{"compound": "substitutional Ti on the Hf site in an a-HfO2/a-SiO2 stack between TiN(001) electrodes with an excess of 1.7 O per nm²", "system": "11.4 Å from the electrode's outer plane at interface 1 (with the amorphous HfO2) and 0.8 Å from the boundary between the oxides, in the amorphous HfO2, at a site bonded to 6 O, 8.6×10¹³ per cm²", "method": "DFT-HSE06", "remark": "one site in one model", "defect-to-electrode electron transfer (Bader charge analysis)": -0.53, "shortest bond distance from the Ti atom, to a neighboring O [Å]": 1.840, "Bader charge of the Ti atom [e]": 2.08}